| Compound | Case | Theory | Remark | Result |
|---|---|---|---|---|
| vacancy-compensated Mg-doped Hf₀.₅Zr₀.₅O₂ (monoclinic, P21/c) with 3.12% Mg on cation sites and 1.56% vacancies on O sites | +2% biaxial strain relative to the polar phase's (111) plane, lowest-energy orientation for this phase, one Zr₁₆Hf₁₅MgO₆₃ SQS cell | r2SCAN+rVV10 | - | Bader charge of Mg (average) 1.76 e; Bader charge of Hf (average) 2.72 e; Bader charge of Zr (average) 2.68 e; Bader charge of O (average) -1.35 e |
| wurtzite ZnO doped with 66.7% Mg on the cation sites | (0001) growth plane, +2% biaxial strain, disorder represented by a single quasi-random Mg₃₂Zn₁₆O₄₈ supercell | r2SCAN+rVV10 | - | Bader charge of Mg (average) 1.74 e; Bader charge of Zn (average) 1.27 e; Bader charge of O (average) -1.58 e |
| polar orthorhombic (Pca21) HfO2 with Mg on 3.12% of the cation sites and compensating vacancies on 1.56% of the O sites | (111) film at 0% biaxial strain, one quasi-random Hf31MgO63 cell | r2SCAN+rVV10 | - | Bader charge of Mg (average) 1.77 e; Bader charge of Hf (average) 2.73 e; Bader charge of O (average) -1.37 e |
| polar Pca2₁ phase of ZrO₂ with 3.12 cat.% Mg and compensating vacancies on 1.56% of O sites | +3% biaxial strain relative to the polar phase's (111) plane, lowest-energy orientation for this phase, one Zr₃₁MgO₆₃ SQS cell | r2SCAN+rVV10 | the best-oriented polar phase is strongly distorted | Bader charge of Mg (average) 1.77 e; Bader charge of Zr (average) 2.69 e; Bader charge of O (average) -1.35 e |